{"formula": "trigonal Co3Cu", "sg": "P-3m1", "case": "ε_biax = -0.75% in the (11-20) plane", "xc": "MEAM (force field)", "average volume per atom [Å3/atom]": 11}
{"formula": "orthorhombic Ti3Mo5N8", "sg": "Pmm2", "case": "+1.5% axial strain in the [001] direction", "xc": "DFT (PBE)", "average volume per atom [Å3/atom]": 10}
{"formula": "tetragonal HfSnO4", "sg": "I-4", "xc": "DFT (PBE)", "average volume per atom [Å3/atom]": 30}
{"formula": "gamma-molybdenum monocarbide", "xc": "DFT (PBEsol)", "average volume per atom [Å3/atom]": 10}